First-principles data

anatase titanium dioxide (space group I4_1/amd, tetragonal), (001)-plane biaxial strain: +2%, cell clamped out of plane
functional: Buckingham (force field)
E(ε) − E(0): 13.79 meV per atom
average in-plane stress (tensile positive): 9.149 GPa

zinc-blende silicon carbide, under uniaxial strain of -2.4% in the [110] direction
functional: Tersoff (force field)
E(ε) − E(0): 8.450 meV per atom
applied uniaxial stress (σ > 0 for tension): -10.86 GPa